Simulation summary

S on As's site with added H near the interface of Al2O3 on As-terminated In0.5Ga0.5As(001), top interface Al₂O₃/In₀.₅Ga₀.₅As(001) with As termination, no. 1, 4.0 Å on the In₀.₅Ga₀.₅As side; DFT-HSE06 (remark: one site in one model; its depth differs with its charge; not checked against measurements); energy released on binding a free H atom when E_F lies at the top of the In₀.₅Ga₀.₅As valence band: 1.78 eV
H-decorated O vacancy near the interface of SiO₂ with 4H-SiC(11-20), in the amorphous SiO₂, 0.6 Å away from interface 1; HISS (remark: one site in one model; the passivant doesn't stay bonded at the defect; involves a charge that breaks a bond of the interface's own; not checked against measurements); E_bind of H (isolated-atom reference, positive = stable against loss of the atom), same charge 0 with and without the atom: 1.98 eV; energy gain on capture of a neutral H atom from vacuum (Fermi level at the 4H-SiC conduction-band minimum, positive if exothermic): 3.55 eV
Ge on Ga's site with added H near the interface of Al2O3 on GaN(0001), 3.5 Å into the GaN from interface 1, the Ga face, (0001), of GaN against Al2O3; DFT-HSE06 (remark: one site in one model; not checked against measurements); E_bind of H (isolated-atom reference, positive = stable against loss of the atom), same charge +1 with and without the atom: -0.34 eV; E_bind(H) (isolated-atom reference, exothermic positive, E_F = E_CBM of GaN): 1.30 eV
N_Si associated with H near the interface between SiO₂ and Si(001), model 2, in the amorphous SiO₂, 0.8 Å away from interface 1; DFT-r2SCAN (remark: one site in one model; includes a wider rearrangement of the stack; not checked against measurements); E_bind of H (isolated-atom reference, positive = stable against loss of the atom), same charge -1 with and without the atom: 1.32 eV
N on O's site with added H near the interface of amorphous Al2O3 on ZnO(11-20), 2.3 Å into the ZnO from interface 1; DFT-HSE06 (remark: one site in one model; not checked against measurements); E_bind of H (isolated-atom reference, positive = stable against loss of the atom), same charge +2 with and without the atom: 3.39 eV; E_bind of H (isolated-atom reference, positive = stable against loss of the atom), same charge 0 with and without the atom: 4.10 eV; binding energy relative to an isolated H atom with the Fermi level at midgap of ZnO (positive = bound): 3.80 eV; E_bind(H) (isolated-atom reference, exothermic positive, E_F = E_CBM of ZnO): 3.14 eV
V_O with added H near the a-HfO₂/a-In₂O₃ interface, in the amorphous HfO₂, 5.4 Å away from interface 1; DFT-HSE06 (remark: one site in one model; the defect moves or rebonds away from this site; a lower structure may be missing; the passivant doesn't stay bonded at the defect; includes a wider rearrangement of the stack; not checked against measurements); hydrogen binding energy (positive when bound, relative to the free atom) for E_F at the top of the valence band of amorphous In₂O₃: 5.28 eV; H binding energy with E_F at midgap of a-In₂O₃ (free-atom reference, positive = bound): 4.26 eV; binding energy of H relative to a free H atom (positive if bound), Fermi level at the CBM of amorphous In₂O₃: 3.24 eV
N on O's site with added H near the interface of amorphous Al2O3 on amorphous InGaZn4O7, 6.4 Å into the amorphous InGaZn4O7 from interface 1; HISS (remark: one site in one model; includes a wider rearrangement of the stack; not checked against measurements); E_bind of H (isolated-atom reference, positive = stable against loss of the atom), same charge +4 with and without the atom: 3.71 eV; E_bind of H (isolated-atom reference, positive = stable against loss of the atom), same charge +3 with and without the atom: 4.11 eV
Sn on Ga's site with added H near the interface of amorphous SiO2 on β-Ga2O3(-201), depth 2.6 Å in β-Ga₂O₃ (from interface 1); DFT-r2SCAN (remark: one site in one model; not checked against measurements); binding energy (positive if bound) relative to a free H atom (Fermi level at the VBM of β-Ga2O3): 4.24 eV; binding energy (positive if bound) relative to a free H atom (Fermi level at mid-gap of β-Ga2O3): 2.73 eV
Si dangling bond plus H, back-bonded to two Si and one O, near the interface of an Al₂O₃/SiO₂ stack on Si(001), 0.6 Å inside the Si from interface 1, where its top (001) surface meets SiO₂; HISS (remark: one site in one model; a lower structure may be missing; the same calculation in HSE06 missed its lab check); E_bind of H (isolated-atom reference, positive = stable against loss of the atom), same charge 0 with and without the atom: 3.70 eV; energy gained on binding a free hydrogen atom when the Fermi level lies at the valence band maximum of silicon: 3.39 eV; energy gained on binding a free hydrogen atom when the Fermi level lies at silicon mid-gap: 3.70 eV; H detachment energy to a free atom (electron chemical potential at the Si conduction band bottom, positive if bound): 3.70 eV
Ga vacancy-H complex in the near-interface region of SiO₂ on polar faces of GaN, in the GaN, 3.3 Å away from interface 1 with SiO₂, gallium face (0001); DFT-r2SCAN (remark: one site in one model; the defect moves or rebonds away from this site; not checked against measurements); E_bind of H (isolated-atom reference, positive = stable against loss of the atom), same charge +3 with and without the atom: 3.64 eV; E_bind of H (isolated-atom reference, positive = stable against loss of the atom), same charge +2 with and without the atom: 3.78 eV; energy released on binding a free H atom when E_F lies at the top of the GaN valence band: 4.24 eV
H-decorated V_Si near the HfO₂/Si(001) interface, 3.1 Å inside the Si from interface 1, where its top (001) surface meets HfO₂; DFT-HSE06 (remark: one site in one model; not checked against measurements); E_bind of H (isolated-atom reference, positive = stable against loss of the atom), same charge -1 with and without the atom: 3.09 eV; E_bind of H (isolated-atom reference, positive = stable against loss of the atom), same charge -2 with and without the atom: 2.60 eV; H detachment energy to a free atom (electron chemical potential at the Si conduction band bottom, positive if bound): 2.90 eV
(V_O + H) near the interface of amorphous SiO₂ with overlying orthorhombic Hf₀.₅Zr₀.₅O₂(100), in the amorphous SiO₂, 1.9 Å away from interface 1; HISS (remark: one site in one model; not checked against measurements); E_bind of H (isolated-atom reference, positive = stable against loss of the atom), same charge 0 with and without the atom: 0.52 eV; binding energy (positive if bound) relative to a free H atom (Fermi level at the CBM of orthorhombic Hf0.5Zr0.5O2): 3.78 eV
Si₂=N• dangling bond with added H near the polar-face Si₃N₄/Al₀.₂₅Ga₀.₇₅N interface, 5.3 Å into a-Si₃N₄ from interface 1, where Si₃N₄ meets the metal-polar (0001) face of Al₀.₂₅Ga₀.₇₅N; DFT-HSE06 (remark: one site in one model; a lower structure may be missing; a form with H as a separate proton is probably lower; not checked against measurements); E_bind of H (isolated-atom reference, positive = stable against loss of the atom), same charge 0 with and without the atom: 4.45 eV; energy released on binding a free H atom when E_F lies at the top of the Al₀.₂₅Ga₀.₇₅N valence band: 2.46 eV
Ge on Ga's site with added H near the interface of Si3N4 on the polar faces of GaN, 3.2 Å into the GaN from interface 1, the Ga face, (0001), of GaN against Si3N4; HISS (remark: one site in one model; the passivant doesn't stay bonded at the defect; not checked against measurements); energy released on binding a free H atom when E_F lies at the top of the GaN valence band: 3.68 eV; binding energy relative to an isolated H atom with the Fermi level at midgap of GaN (positive = bound): 1.65 eV
Al-site Ti with added H close to the a-Al₂O₃/a-InGaZnO₄ interface, in the amorphous Al₂O₃, 1.3 Å away from interface 1; DFT-r2SCAN (remark: one site in one model; the passivant doesn't stay bonded at the defect; its depth differs with its charge; not checked against measurements); hydrogen binding energy (positive when bound, relative to the free atom) for E_F at the top of the valence band of amorphous InGaZnO₄: 4.42 eV; H binding energy with E_F at midgap of a-InGaZnO₄ (free-atom reference, positive = bound): 3.66 eV; binding energy of H relative to a free H atom (positive if bound), Fermi level at the CBM of amorphous InGaZnO₄: 2.91 eV
W on Ga's site with added H near the interface of amorphous Al2O3 on amorphous InGa3Zn2O8, 0.6 Å into the amorphous InGa3Zn2O8 from interface 1; DFT-HSE06 (remark: one site in one model; includes a wider rearrangement of the stack; an unsure charge correction; the passivant doesn't stay bonded at the defect; its depth differs with its charge; not checked against measurements); E_bind of H (isolated-atom reference, positive = stable against loss of the atom), same charge +3 with and without the atom: 0.17 eV; hydrogen binding energy (positive when bound, relative to the free atom) for E_F at the top of the valence band of amorphous InGa₃Zn₂O₈: 5.55 eV; H binding energy with E_F at midgap of a-InGa₃Zn₂O₈ (free-atom reference, positive = bound): 4.12 eV; binding energy of H relative to a free H atom (positive if bound), Fermi level at the CBM of amorphous InGa₃Zn₂O₈: 2.69 eV
O-site N with added H close to the a-SiO₂/a-InGaZnO₄ interface, in the amorphous InGaZnO₄, 3.0 Å away from interface 1; HISS (remark: one site in one model; includes a wider rearrangement of the stack; its depth differs with its charge; the passivant doesn't stay bonded at the defect; not checked against measurements); E_bind of H (isolated-atom reference, positive = stable against loss of the atom), same charge +1 with and without the atom: 3.27 eV
N on O's site with added H near the interface of amorphous Al2O3 on amorphous In3GaZn2O8, 0.1 Å into the amorphous In3GaZn2O8 from interface 1; DFT-HSE06 (remark: one site in one model; includes a wider rearrangement of the stack; an unsure charge correction; its depth differs with its charge; the passivant doesn't stay bonded at the defect; not checked against measurements); E_bind of H (isolated-atom reference, positive = stable against loss of the atom), same charge +4 with and without the atom: 2.86 eV; E_bind of H (isolated-atom reference, positive = stable against loss of the atom), same charge +3 with and without the atom: 1.97 eV
near-interface Ga dangling bond (three N neighbours) with an extra H, Al₂SiO₅ on GaN(0001), in the GaN, 0.8 Å away from interface 1 with Al₂SiO₅, gallium face (0001); DFT-HSE06 (remark: one site in one model; a lower structure may be missing; not checked against measurements); binding energy relative to an isolated H atom with the Fermi level at midgap of GaN (positive = bound): 1.80 eV; E_bind(H) (isolated-atom reference, exothermic positive, E_F = E_CBM of GaN): 3.11 eV
Ga-site W with added H close to the a-HfO₂/a-InGaZnO₄ interface, in the amorphous InGaZnO₄, 1.4 Å away from interface 1; DFT-r2SCAN (remark: one site in one model; includes a wider rearrangement of the stack; an unsure charge correction; not checked against measurements); hydrogen binding energy (positive when bound, relative to the free atom) for E_F at the top of the valence band of amorphous InGaZnO₄: 4.81 eV; H binding energy with E_F at midgap of a-InGaZnO₄ (free-atom reference, positive = bound): 4.06 eV; binding energy of H relative to a free H atom (positive if bound), Fermi level at the CBM of amorphous InGaZnO₄: 3.30 eV
V_S + H near the interface of amorphous HfO₂ on single-layer WS₂, d = 1.5 Å from interface 1 into ML WS₂; HSE06+D3(BJ) (remark: one site in one model; the passivant doesn't stay bonded at the defect; its depth differs with its charge; not checked against measurements); E_bind of H (isolated-atom reference, positive = stable against loss of the atom), same charge 0 with and without the atom: 3.16 eV; E_bind of H (isolated-atom reference, positive = stable against loss of the atom), same charge -1 with and without the atom: 2.77 eV; E_bind (free H atom reference, >0 = bound), E_F = E_VBM of single-layer WS₂: 4.52 eV; H binding energy vs. the free atom, positive when bound, E_F at the 1L-WS₂ mid-gap: 3.49 eV; binding energy of H relative to the free atom (positive = bound), Fermi energy at the conduction band edge of monolayer WS₂: 2.77 eV
germanium dangling bond back-bonded to three O atoms with an H atom added, near the interface of GeO₂ on germanium(111), in the amorphous GeO₂, 5.9 Å away from interface 2; HISS (remark: one site in one model; its depth differs with its charge; a lower structure may be missing; not checked against measurements); energy gained on binding a free hydrogen atom when the Fermi level lies at the valence band maximum of germanium: 3.29 eV; energy gained on binding a free hydrogen atom when the Fermi level lies at germanium mid-gap: 3.75 eV
O vacancy with added H near the interface of monoclinic HfO₂(001) on amorphous SiO₂, at a depth of 2.5 Å in monoclinic HfO₂ from interface 1; DFT-r2SCAN (remark: one site in one model; a nearby site is lower; a lower state of another sort isn't counted; not checked against measurements); E_bind of H (isolated-atom reference, positive = stable against loss of the atom), same charge +1 with and without the atom: 3.71 eV; binding energy (positive if bound) relative to a free H atom (Fermi level at mid-gap of monoclinic HfO2): 3.19 eV